{"formula": "W2Co3Pt4", "sg": "C2/m", "case": "(100) surface, 12.1 Å film", "xc": "DFT-r2SCAN", "net magnetic moment μ [μB/atom]": 0.39}
{"formula": "trigonal BaCo2F6", "sg": "P-31m", "xc": "DFT-r2SCAN", "largest atomic spin magnetic moment [μB]": 2.700}
{"formula": "δ-Pd2Al3", "case": "W_Pd, sublattice concentration 1/18", "xc": "DFT-HSE06", "mean density of states in a window of roughly ±0.4 eV centred on E_F [states/eV per atom]": 0.267}
{"formula": "tetragonal Pt3Al", "sg": "P4/mbm", "case": "Co_Al, sublattice concentration 1/8", "xc": "DFT-HSE06", "remark": "doubtful", "total magnetic moment per cell [μB]": 3.08}